transition-state theory on rev-vdW-DF2//r²SCAN+rVV10 (no better than guessing on published processes) gives the initial uptake of trimethylaluminium after the inhibitor (dimethylamino)trimethylsilane (100 Pa; a full layer wherever it stays) on clean copper (111) versus OH-terminated amorphous SiO2 (4.1 OH/nm²) (partial pressure of the precursor: 10 Pa) (remark: this method missed its lab check on sticking probabilities; first steps on ideal surfaces, not a film's selectivity; one patch of a glass that a learned potential made; the limits are for a further step that takes 1 s or no time; the slab has a lower form; this approach missed its lab check on selectivity; uptake on Cu(111) may be too high; uptake on SiO2 is rough) a lower limit of log10 of the uptake rate on Cu(111) over that on SiO2 (150 °C) of 9.1, a lower limit of log10 of the uptake rate on Cu(111) over that on SiO2 (250 °C) of 7.9, a upper limit of log10 of the uptake rate on Cu(111) over that on SiO2 (150 °C) of 16.7 and a upper limit of log10 of the uptake rate on Cu(111) over that on SiO2 (250 °C) of 14.8.